r2SCAN shifted to the HSE06 gap predicts that Gd<sub>2</sub>OSeF<sub>2</sub> (P6<sub>3</sub>/m) has a n<sub>o</sub>(589 nm) of 2.14 and a real part of the refractive index for E ∥ c at 589 nm of 2.25.
r2SCAN shifted to the HSE06 gap predicts that KSbNO<sub>3</sub>F<sub>3</sub> (Pbca) has an index of refraction for a-polarized light (589 nm) of 1.65, a refractive index at 589 nm for light polarized along b of 1.66 and a real part of the refractive index for E ∥ c at 589 nm of 1.67.
r2SCAN+rVV10 shifted to the HSE06 gap predicts that RuCdCsCl<sub>6</sub> (C2) has a RI (589 nm, ⊥ bc plane) of 1.82, a real part of the refractive index for E ∥ c at 589 nm of 2.04 and a refractive index at 589 nm for light polarized along b of 2.16.
r2SCAN shifted to the HSE06 gap predicts that V<sub>2</sub>ScGdO<sub>8</sub> (I-4m2) has a n<sub>o</sub>(589 nm) of 2.10 and a real part of the refractive index for E ∥ c at 589 nm of 2.29.
r2SCAN+rVV10 shifted to the HSE06 gap gives C<sub>11</sub>H<sub>12</sub>ClN<sub>3</sub>S<sub>2</sub> (P-1) a n(589 nm) at 40° from the b axis of 1.60, a refractive index n at 39° from [100] (λ = 589 nm) of 2.03 and a refractive index (589 nm, 48° from c) of 2.32.
r2SCAN shifted to the HSE06 gap predicts that SrGd2F8 (C2/m) has a refractive index (589 nm, 29° from c) of 1.52, a refractive index n at 16° from [100] (λ = 589 nm) of 1.54 and a refractive index at 589 nm for light polarized along b of 1.54.
r2SCAN shifted to the HSE06 gap predicts that V<sub>2</sub>BiEuO<sub>8</sub> (I-4m2) has a n<sub>o</sub>(589 nm) of 2.05 and a real part of the refractive index for E ∥ c at 589 nm of 2.31.
r2SCAN+U shifted to the HSE06 gap predicts that Al<sub>2</sub>NiO<sub>4</sub> (Cm) has a refractive index (589 nm, 24° from c) of 1.80, a refractive index at 589 nm for light polarized along b of 1.81 and a refractive index n at 14° from [100] (λ = 589 nm) of 1.82. Measurements on Al2NiO4 (Fd-3m) find a refractive index of 1.875 (at 589 nm).
r2SCAN shifted to the HSE06 gap predicts that Pd<sub>3</sub>Rb<sub>2</sub>S<sub>4</sub> (Fmmm) has an index of refraction for a-polarized light (589 nm) of 2.76, a refractive index at 589 nm for light polarized along b of 2.77 and a real part of the refractive index for E ∥ c at 589 nm of 2.94.
r2SCAN shifted to the HSE06 gap predicts that PuPtAcO<sub>6</sub> (P-31c) has a n<sub>o</sub>(589 nm) of 2.36 and a real part of the refractive index for E ∥ c at 589 nm of 2.16.
r2SCAN+rVV10 shifted to the HSE06 gap predicts that Ba<sub>3</sub>GeI<sub>2</sub> (Fddd) has an index of refraction for a-polarized light (589 nm) of 2.71, a refractive index at 589 nm for light polarized along b of 2.37 and a real part of the refractive index for E ∥ c at 589 nm of 2.40.
r2SCAN shifted to the HSE06 gap gives Na6CdO4 (P42/nmc) a n<sub>o</sub>(589 nm) of 1.82 and a real part of the refractive index for E ∥ c at 589 nm of 1.79.
r2SCAN+rVV10 shifted to the HSE06 gap predicts that C<sub>6</sub>H<sub>16</sub>N<sub>2</sub>S<sub>4</sub>W (P-1) has a n(589 nm) at 17° from the b axis of 2.09, a refractive index (589 nm, 20° from c) of 2.11 and a refractive index n at 15° from [100] (λ = 589 nm) of 2.15.
r2SCAN shifted to the HSE06 gap predicts that NaPtAlO4 (Imma) has an index of refraction for a-polarized light (589 nm) of 1.99, a refractive index at 589 nm for light polarized along b of 2.30 and a real part of the refractive index for E ∥ c at 589 nm of 2.15.
r2SCAN+rVV10 shifted to the HSE06 gap predicts that Ag2OsBr6 (R-3) has a n<sub>o</sub>(589 nm) of 1.81 and a real part of the refractive index for E ∥ c at 589 nm of 2.16.
r2SCAN+rVV10 shifted to the HSE06 gap gives C<sub>14</sub>H<sub>10</sub>CuN<sub>2</sub>O<sub>8</sub> (P-1) a refractive index n at 31° from [100] (λ = 589 nm) of 1.53, a refractive index (589 nm, 11° from c) of 1.85 and a n(589 nm) at 39° from the b axis of 2.09.